| Formula | Space group | Case | Method | Remark | Result |
|---|---|---|---|---|---|
| Ag1 Sc1 Se2 | P-3m1, trigonal | Zr atom occupying a Sc lattice site (Zr_Sc) | DD-RSH-CAM | further charges may be stable | transition level above valence band (+1/0) 1.45 eV; transition level below conduction band (+1/0) 0.27 eV |
| Ir1 K1 Li6 O6 | R-3m, rhombohedral | Mössbauer hyperfine parameters of 193Ir | r2SCAN | - | quadrupole splitting (Ir) 4.46 mm/s; field gradient Vzz (Ir) 28.9 ×10²¹ V/m²; field gradient's asymmetry (Ir) 0.02 |
| K2 Pd3 Se4 | Fddd, orthorhombic | - | r²SCAN+rVV10 | - | rms displacement at 298 K (Se, c) 0.120 Å |
| Au1 La1 Zn2 | Amm2, orthorhombic | - | r2SCAN | - | field gradient Vzz (Au) 12.1 ×10²¹ V/m²; field gradient's asymmetry (Au) 0.21; quadrupole coupling size (Au) 160 MHz; highest NQR line (Au) 80.8 MHz |